Simulation summary

[r2SCAN + spin-orbit coupling] Al2 Na2 S3 Se1 [C2]: valence-band spin splitting = 23 meV, VB spin-splitting coefficient α = 0.19 eV Å, CB spin splitting = 0.00 meV
[r2SCAN + spin-orbit coupling] RbSbO2 [C2/c]: valence-band spin splitting = 0.00 meV, VB spin-splitting coefficient α = 0.00 eV Å, CB spin splitting = 0.00 meV, k-linear conduction-band spin-splitting coefficient = 0.00 eV Å
[r2SCAN + spin-orbit coupling] F6 Rb2 Sn1 Zn1 [Fm-3m]: valence-band spin splitting = 0.00 meV, VB spin-splitting coefficient α = 0.00 eV Å, CB spin splitting = 0.00 meV, k-linear conduction-band spin-splitting coefficient = 0.00 eV Å
[r2SCAN + spin-orbit coupling] La2SF4 [R-3m]: valence-band spin splitting = 0.00 meV, VB spin-splitting coefficient α = 0.00 eV Å, CB spin splitting = 0.00 meV, k-linear conduction-band spin-splitting coefficient = 0.00 eV Å
[r2SCAN + spin-orbit coupling] Cd2 Cs2 Mg1 Se4 [C2/m]: valence-band spin splitting = 0.00 meV, VB spin-splitting coefficient α = 0.00 eV Å, CB spin splitting = 0.00 meV, k-linear conduction-band spin-splitting coefficient = 0.00 eV Å
[r2SCAN + spin-orbit coupling] Bi6MgO8(SO4)2 [C2]: valence-band spin splitting = 2 meV, CB spin splitting = 88 meV, k-linear conduction-band spin-splitting coefficient = 0.34 eV Å
[r2SCAN + spin-orbit coupling] C12H16O3 [P-1]: valence-band spin splitting = 0.00 meV, VB spin-splitting coefficient α = 0.00 eV Å, CB spin splitting = 0.00 meV, k-linear conduction-band spin-splitting coefficient = 0.00 eV Å
[r2SCAN + spin-orbit coupling] O9 Sc2 Sr3 Te1 [P-3m1]: valence-band spin splitting = 0.00 meV, VB spin-splitting coefficient α = 0.00 eV Å, CB spin splitting = 0.00 meV, k-linear conduction-band spin-splitting coefficient = 0.00 eV Å
[r2SCAN + spin-orbit coupling] Ca1 O3 Te1 [P21/c]: valence-band spin splitting = 0.00 meV, VB spin-splitting coefficient α = 0.00 eV Å, CB spin splitting = 0.00 meV, k-linear conduction-band spin-splitting coefficient = 0.00 eV Å
[r2SCAN + spin-orbit coupling] Nb2 O8 Pa1 Rb1 [P-3m1]: valence-band spin splitting = 0.00 meV, VB spin-splitting coefficient α = 0.00 eV Å, CB spin splitting = 0.00 meV, k-linear conduction-band spin-splitting coefficient = 0.00 eV Å
[r2SCAN + spin-orbit coupling] Ba1 Bi2 Mg2 [Fddd]: valence-band spin splitting = 0.00 meV, VB spin-splitting coefficient α = 0.00 eV Å, CB spin splitting = 0.00 meV, k-linear conduction-band spin-splitting coefficient = 0.00 eV Å
[r2SCAN + spin-orbit coupling] C17H11NO [P-1]: valence-band spin splitting = 0.00 meV, VB spin-splitting coefficient α = 0.00 eV Å, CB spin splitting = 0.00 meV, k-linear conduction-band spin-splitting coefficient = 0.00 eV Å
[r2SCAN + spin-orbit coupling] Ge2 Nb2 Ru3 [R3m]: valence-band spin splitting = 0.00 meV, VB spin-splitting coefficient α = 0.06 eV Å, CB spin splitting = 0.00 meV, k-linear conduction-band spin-splitting coefficient = 0.05 eV Å
[r2SCAN + spin-orbit coupling] Ca1 Cu2 Ge1 Se4 [I-42m]: valence-band spin splitting = 0.00 meV, VB spin-splitting coefficient α = 0.08 eV Å, CB spin splitting = 0.00 meV
[r2SCAN + spin-orbit coupling] Al1 H6 Mg1 Na1 [P42nm]: valence-band spin splitting = 0.00 meV, CB spin splitting = 0.00 meV
[r2SCAN + spin-orbit coupling] F4 In1 Zn1 [P1]: valence-band spin splitting = 0.00 meV, CB spin splitting = 0.00 meV
[r2SCAN + spin-orbit coupling] Cd1 O6 Se2 Sr1 [P21/c]: valence-band spin splitting = 0.00 meV, VB spin-splitting coefficient α = 0.00 eV Å, CB spin splitting = 0.00 meV, k-linear conduction-band spin-splitting coefficient = 0.00 eV Å
[r2SCAN + spin-orbit coupling] Br1 Cl2 Mg1 Rb1 [P4/mmm]: valence-band spin splitting = 0.00 meV, VB spin-splitting coefficient α = 0.00 eV Å, CB spin splitting = 0.00 meV, k-linear conduction-band spin-splitting coefficient = 0.00 eV Å
[r2SCAN + spin-orbit coupling] Ag2Ga2TeS3 [C2]: valence-band spin splitting = 16 meV, VB spin-splitting coefficient α = 0.41 eV Å, CB spin splitting = 3 meV, k-linear conduction-band spin-splitting coefficient = 0.27 eV Å
[r2SCAN + spin-orbit coupling] Ag2 Br6 Li1 Y1 [R-3]: valence-band spin splitting = 0.00 meV, VB spin-splitting coefficient α = 0.00 eV Å, CB spin splitting = 0.00 meV, k-linear conduction-band spin-splitting coefficient = 0.00 eV Å
[r2SCAN + spin-orbit coupling] C2H2Cs2N10 [P212121]: valence-band spin splitting = 1 meV, CB spin splitting = 0.00 meV
[r2SCAN + spin-orbit coupling] Be1 O3 Si1 [Ibam]: valence-band spin splitting = 0.00 meV, VB spin-splitting coefficient α = 0.00 eV Å, CB spin splitting = 0.00 meV, k-linear conduction-band spin-splitting coefficient = 0.00 eV Å
[r2SCAN + spin-orbit coupling] Na1 Te3 [P-3c1]: valence-band spin splitting = 0.00 meV, VB spin-splitting coefficient α = 0.00 eV Å, CB spin splitting = 0.00 meV, k-linear conduction-band spin-splitting coefficient = 0.00 eV Å
[r2SCAN + spin-orbit coupling] Hg3 O10 Se1 Te2 [P21]: valence-band spin splitting = 18 meV, VB spin-splitting coefficient α = 0.15 eV Å, CB spin splitting = 0.00 meV, k-linear conduction-band spin-splitting coefficient = 0.07 eV Å
[r2SCAN + spin-orbit coupling] F4 N2 Sn1 [P-1]: valence-band spin splitting = 0.00 meV, VB spin-splitting coefficient α = 0.00 eV Å, CB spin splitting = 0.00 meV, k-linear conduction-band spin-splitting coefficient = 0.00 eV Å
[r2SCAN + spin-orbit coupling] Ag1 Cl6 Na2 Sb1 [R3]: valence-band spin splitting = 0.00 meV, VB spin-splitting coefficient α = 0.07 eV Å, CB spin splitting = 9 meV, k-linear conduction-band spin-splitting coefficient = 0.14 eV Å
[r2SCAN + spin-orbit coupling] Ca1 O7 Ti2 Zr1 [C2]: valence-band spin splitting = 0.00 meV, CB spin splitting = 23 meV
[r2SCAN + spin-orbit coupling] gamma-PbGe4O9: valence-band spin splitting = 4 meV, CB spin splitting = 120 meV
[r2SCAN + spin-orbit coupling] Ca1 P2 Sr2 [Ibam]: valence-band spin splitting = 0.00 meV, VB spin-splitting coefficient α = 0.00 eV Å, CB spin splitting = 0.00 meV, k-linear conduction-band spin-splitting coefficient = 0.00 eV Å
[r2SCAN + spin-orbit coupling] Ag1 In1 Te2 [Pna21]: valence-band spin splitting = 0.00 meV, VB spin-splitting coefficient α = 0.14 eV Å, CB spin splitting = 0.00 meV, k-linear conduction-band spin-splitting coefficient = 0.23 eV Å
[r2SCAN + spin-orbit coupling] RaGeF6 [R-3]: valence-band spin splitting = 0.00 meV, VB spin-splitting coefficient α = 0.00 eV Å, CB spin splitting = 0.00 meV, k-linear conduction-band spin-splitting coefficient = 0.00 eV Å
[r2SCAN + spin-orbit coupling] C30H18N6 [P-1]: valence-band spin splitting = 0.00 meV, VB spin-splitting coefficient α = 0.00 eV Å, CB spin splitting = 0.00 meV, k-linear conduction-band spin-splitting coefficient = 0.00 eV Å